Computed values

A neutral vacant P site (site 1 of 5) in GaB₄P₅ (Cm, monoclinic) (30-atom cell, from the pure elements) was studied in MACE-MPA-0 (machine-learned potential), where its formation energy E_f equals 3.06 eV.
Neutral interstitial Cd in CdSe (Cmc2₁, orthorhombic) (under -0.8% of biaxial strain in the (11-20) plane, 32-atom cell, Cd-rich) was studied in PET-OMat-S (machine-learned potential), where its formation energy E_f equals 1.71 eV.
A neutral Cu interstitial in rock-salt TlCl (Fm-3m) (32-atom cell, Tl-rich) was studied in PBE (remark: doubtful: it includes the strain energy of another functional's geometry), where its formation energy E_f equals 2.13 eV.
Within LDA, a neutral Si vacancy (site 4 of 4) in Si (C2/m) (48-atom cell, from the pure elements) (remark: doubtful: it includes the strain energy of another functional's geometry) is found to have a formation energy E_f of 3.24 eV.
A neutral S-on-Re antisite in Re₃As₂S₃ (P6̄2m, hexagonal) (24-atom cell, from the pure elements) was studied in PBEsol, where its formation energy E_f equals 0.59 eV.
Within MACE-MPA-0 (machine-learned potential), a neutral vacant Ti site (site 3 of 3) in HfTi₅N₆ (P2/m, monoclinic) (24-atom cell, from the pure elements) is found to have a formation energy E_f of 3.32 eV.
A neutral vacant C site (site 1 of 5) in TaSi₄C₅ (P3m1, trigonal) (40-atom cell, from the pure elements) was studied in PBE, where its formation energy E_f equals 0.69 eV.
A neutral vacant Ge site in β-MoGe₂ (I4/mmm, tetragonal) (27-atom cell, Ge-rich) was studied in r2SCAN (remark: doubtful: it includes the strain energy of another functional's geometry), where its formation energy E_f equals 1.94 eV.
Within WC, a neutral vacant Bi site in YPtBi (F4̄3m, cubic) (24-atom cell, from the pure elements) (remark: doubtful: it includes the strain energy of another functional's geometry) is found to have a formation energy E_f of 3.37 eV.
Within LDA, a neutral Ti interstitial in TiSi3C4 (P3m1) (32-atom cell, from the pure elements) (remark: doubtful: it includes the strain energy of another functional's geometry) is found to have a formation energy E_f of 2.82 eV.
A neutral interstitial O atom in ordered In₀.₇₅Ga₀.₂₅N (P6₃mc, hexagonal) (32-atom cell, from the pure elements) was studied in PBEsol (remark: doubtful: it includes the strain energy of another functional's geometry), where its formation energy E_f equals 1.19 eV.
Within TPSS, a neutral Cd vacancy in KCdCl3 (Pm-3m) (40-atom cell, from the pure elements) (remark: doubtful: it includes the strain energy of another functional's geometry) is found to have a formation energy E_f of 4.52 eV.
A neutral vacant Te site (site 1 of 4) in ordered W₀.₂₅Mo₀.₇₅Te₂ (Imm2, orthorhombic) (24-atom cell, from the pure elements) was studied in rev-vdW-DF2, where its formation energy E_f equals 2.90 eV.
Within PBE, a neutral vacant Si site (next to 6 As, 3 Co and 1 Ni) in CoNiSi₂As₂ (R3m, rhombohedral) (24-atom cell, from the pure elements) is found to have a formation energy E_f of 0.09 eV.
A neutral Ge-on-Si antisite in ordered Ge₀.₇₅Si₀.₂₅ (R3̄m, rhombohedral) (under +1% of biaxial strain in the (0001) plane ({111} on the underlying cubic axes), 32-atom cell, Ge-rich) was studied in PBE, where its formation energy E_f equals 0.05 eV.
Within r2SCAN, a neutral vacant N site (next to 1 Ge and 2 Si) in ordered Ge₀.₅Si₂.₅N₄ (I4̄, tetragonal) (28-atom cell, from the pure elements) (remark: doubtful: it includes the strain energy of another functional's geometry) is found to have a formation energy E_f of 4.53 eV.